Calculated properties

| formula | system | functional | remark | stable charge state at the VBM of amorphous Al2O3 [e] | stable charge state at the CBM of amorphous Al2O3 [e] |
|---|---|---|---|---|---|
| V_O near the a-Al2O3/a-SiO2 interface | 0.1 Å from interface 2 in a-SiO2, coordinated by 1 Al and 1 Si | r²SCAN | one site in one model; shallow levels aren't counted; a nearby site is lower; a lower state of another sort isn't counted; includes a wider rearrangement of the stack | 2 | 0.00 |